Computed values

1. In2ScS4 (Imma), neutral missing indium atom (4-fold site), supercell size: 28 atoms, reference: pure elements: HSE (remark: doubtful: it includes the strain energy of another functional's geometry) E_f -1.29 eV
2. ordered TaWS3.5Te0.5 (P3m1), neutral missing sulfur atom (site 5 of 7), supercell size: 36 atoms, reference: pure elements: optB88-vdW (remark: doubtful: it includes the strain energy of another functional's geometry) E_f 3.23 eV
3. Au2GeSb (R-3m), neutral antisite germanium on the antimony sublattice, supercell size: 28 atoms, reference: pure elements: GGA-PBEsol E_f 0.29 eV
4. Y2SSe2 (Immm), neutral Se-on-S antisite, 35-atom cell, from the pure elements: GGA-PBEsol E_f 0.38 eV
5. ordered Mg0.125Cd0.875Te (Fmm2), neutral missing tellurium atom (site 3 of 4), supercell size: 32 atoms, reference: pure elements: r2SCAN+rVV10 E_f 2.93 eV
6. ordered Hf0.2Ti0.8C (I4/m), neutral missing carbon atom (next to 1 Hf and 5 Ti), supercell size: 40 atoms, reference: pure elements: TM (remark: doubtful: it includes the strain energy of another functional's geometry) E_f 0.86 eV
7. Pd3Mg9Sr (P-1), neutral missing palladium atom (next to 8 Mg and 2 Pd), supercell size: 26 atoms, reference: pure elements: r²SCAN (remark: doubtful: it includes the strain energy of another functional's geometry) E_f 2.52 eV
8. Al3CuNi2 (P21/m), neutral oxygen in an interstitial position, supercell size: 24 atoms, reference: pure elements: AM05 (remark: doubtful: it includes the strain energy of another functional's geometry) E_f -0.76 eV
9. In4Pd5Hf (P4/mmm), neutral antisite hafnium on the palladium sublattice (site 2 of 3), supercell size: 40 atoms, reference: pure elements: r2SCAN+SOC (remark: doubtful: it includes the strain energy of another functional's geometry) E_f 1.51 eV
10. ordered Hg0.2Zn0.8S0.4Te0.6 (Cm), neutral antisite mercury on the zinc sublattice (site 2 of 4), supercell size: 30 atoms, reference: pure elements: AM05 (remark: doubtful: it includes the strain energy of another functional's geometry) E_f 0.47 eV
11. CsRb2Au3As2 (R-3m), neutral Cs vacancy, 32-atom cell, from the pure elements: r²SCAN E_f 2.19 eV
12. Cu2SrGeS4 (P3221), neutral interstitial strontium, supercell size: 24 atoms, reference: pure elements: GGA-PBEsol E_f -0.82 eV
13. Ni5Mn2Ge (Pbam), neutral missing nickel atom (site 2 of 3), supercell size: 32 atoms, reference: pure elements: BEEF-vdW (remark: doubtful: it includes the strain energy of another functional's geometry) E_f 1.17 eV
14. PuO2 (Fm-3m), neutral H interstitial, 24-atom cell, O-rich: MACE-MPA-0 (machine-learned potential) E_f 1.07 eV
15. SnIn2ZnO6 (R3), neutral interstitial indium, supercell size: 40 atoms, reference: pure elements: r2SCAN+D3(BJ)-ATM E_f 5.10 eV
16. Ba8AgAs5 (I-4), neutral Ag-on-As antisite (site 2 of 2), 28-atom cell, from the pure elements: vdW-DF-C09 (remark: doubtful: it includes the strain energy of another functional's geometry) E_f 3.21 eV